According to r2SCAN+rVV10 on rescaled r2SCAN geometries, B trapped at a vacancy of Ni in Ni2Al3 [P-3m1] (B next to 8 Al and 3 Ni) (remark: not checked against measurements; the lowest interstitial has a host atom off its site, which may take a high barrier to reach; in the undisturbed crystal it would dissolve less, bind to vacancies more strongly and perhaps move faster) has an interstitial B–vacancy binding energy without zero-point correction (positive = attractive) of 1.32 eV and a trapping energy of interstitial boron at the vacancy (positive if trapping is favourable, including r2SCAN zero-point energy) of 1.32 eV.
According to PBEsol on rescaled r2SCAN geometries, B trapped at a vacancy of C in Ta2C [P-3m1] (B next to 6 Ta) (remark: not checked against measurements) has an interstitial B–vacancy binding energy without zero-point correction (positive = attractive) of 2.62 eV and a trapping energy of interstitial boron at the vacancy (positive if trapping is favourable, including r2SCAN zero-point energy) of 2.62 eV.
According to DFT-r2SCAN, B at a vacancy trap on the C sublattice of Ta2AlC [P6_3/mmc] (B next to 6 Ta) (remark: not checked against measurements; the lowest interstitial has a host atom off its site, which may take a high barrier to reach; in the undisturbed crystal it would dissolve less, bind to vacancies more strongly and perhaps move faster) has an interstitial B–vacancy binding energy without zero-point correction (positive = attractive) of 3.01 eV and an E_bind(B_i–vacancy) incl. ZPE (attraction positive) of 3.01 eV.
According to DFT-r2SCAN, B trapped at a vacancy in Hf [P63/mmc] (B next to 6 Hf) (remark: not checked against measurements; a site further from the vacancy may bind it more) has an interstitial B–vacancy binding energy without zero-point correction (positive = attractive) of -0.03 eV and an E_bind(B_i–vacancy) incl. ZPE (attraction positive) of -0.03 eV.
According to RPBE on rescaled r2SCAN geometries, B at a vacancy trap on the Ni sublattice of Ni2Si [Pnma] (the lowest of the inequivalent Ni sites, B next to 8 Ni, one Si atom moved from its own site to a site of Ni) (remark: not checked against measurements; includes the vacancy's move to another kind of site) has an interstitial B–vacancy binding energy without zero-point correction (positive = attractive) of 0.56 eV and a trapping energy of interstitial boron at the vacancy (positive if trapping is favourable, including r2SCAN zero-point energy) of 0.60 eV.
According to RPBE on rescaled r2SCAN geometries, B at a vacancy trap on the N sublattice of Ta4N5 [I4/m] (the lowest of the inequivalent N sites, B next to 5 Ta) (remark: not checked against measurements) has an interstitial B–vacancy binding energy without zero-point correction (positive = attractive) of 3.52 eV and a trapping energy of interstitial boron at the vacancy (positive if trapping is favourable, including r2SCAN zero-point energy) of 3.54 eV.
At the DFT-r2SCAN level, B at a vacancy trap site in W [Pm-3n] (the lowest of the inequivalent W sites, B next to 8 W) (remark: not checked against measurements) shows an interstitial B–vacancy binding energy without zero-point correction (positive = attractive) of 3.17 eV and an E_bind(B_i–vacancy) incl. ZPE (attraction positive) of 3.22 eV.
According to DFT-r2SCAN, B at a vacancy trap on the Si sublattice of MoSi2 [I4/mmm] (B next to 5 Si and 5 Mo) (remark: not checked against measurements) has an interstitial B–vacancy binding energy without zero-point correction (positive = attractive) of 2.82 eV and an E_bind(B_i–vacancy) incl. ZPE (attraction positive) of 2.88 eV.